When TaRh$_{2}$(001) surface [Cmcm] (3.9 Å slab) is calculated with r2SCAN+SOC, the density of states within about 0.2 eV of the Fermi level is 0.942 states/eV per atom. We ran PBEsol on ZrTa$_{3}$Al$_{2}$C$_{2}$(11-20) surface [P3m1] (6.2 Å slab) and found that its density of states within about 0.2 eV of the Fermi level is 0.644 states/eV per atom. When Ta$_{5}$RhPt$_{4}$(101) surface [P4/mmm] (11.1 Å slab) is calculated with r2SCAN, the density of states within about 0.2 eV of the Fermi level is 0.854 states/eV per atom. When Ni$_{6}$SiS$_{2}$ [I4mm] is calculated with LDA (VWN), the density of states within about 0.2 eV of the Fermi level is 0.574 states/eV per atom. We ran LDA on Sc$_{4}$InGeC$_{2}$ [P-6m2] and found that its density of states within about 0.2 eV of the Fermi level is 0.458 states/eV per atom. We ran optB86b-vdW on a thin film exposing the (100) face of Ti$_{2}$WB$_{2}$ (thickness: approx. 9 Å, indexing: ordered cell, substitution: Hf for outermost Ti) and found that its density of states within about 0.2 eV of the Fermi level is 0.591 states/eV per atom. When the (110) surface of Sc3PdNi2 [P4/mmm] (6.7 Å film) is calculated with WC, the density of states within about 0.2 eV of the Fermi level is 0.713 states/eV per atom. When a sheet of 1T-CrTe2 [P-3m1] (3 layers) is calculated with PBEsol, the density of states within about 0.2 eV of the Fermi level is 0.564 states/eV per atom, the spin polarisation near the Fermi level is 56.14 % and the largest spin moment on one atom is 2.680 μB. We ran r2SCAN on Mg$_{3}$YSc$_{3}$(0001) surface [P6$_{3}$/m] (7.8 Å slab) and found that its density of states within about 0.2 eV of the Fermi level is 1.714 states/eV per atom. When ordered Ta$_{0.2}$Nb$_{0.8}$Ru [P4/m] is calculated with r2SCAN, the density of states within about 0.2 eV of the Fermi level is 0.721 states/eV per atom. When Sc$_{2}$Pt$_{4}$AlGe(010) surface [Amm2] (8.8 Å slab) is calculated with v2-sregTM, the density of states within about 0.2 eV of the Fermi level is 0.420 states/eV per atom. We ran r2SCAN+SOC on the (110) surface of ZrRhZnIn [F-43m] (4.6 Å film) and found that its density of states within about 0.2 eV of the Fermi level is 0.842 states/eV per atom. When a thin film exposing the (10-10) face of YbAuSb (≈8 Å thick, Au → Pd substitution at the outermost Au sites) is calculated with r2SCAN (remark: doubtful), the density of states within about 0.2 eV of the Fermi level is 0.661 states/eV per atom. When Mn$_{5}$FeCo$_{6}$(010) surface [Cmmm] (11.9 Å slab) is calculated with r2SCAN, the density of states within about 0.2 eV of the Fermi level is 0.709 states/eV per atom, the spin polarisation near the Fermi level is 38.55 % and the largest spin moment on one atom is 3.661 μB. When PdPtGe(100) surface [I-4m2] (7.9 Å slab) is calculated with LDA, the density of states within about 0.2 eV of the Fermi level is 0.623 states/eV per atom. We ran r2SCAN+SOC on the (100) surface of HfZrTa2Si2 [I4mm] (3.8 Å film) and found that its density of states within about 0.2 eV of the Fermi level is 1.236 states/eV per atom.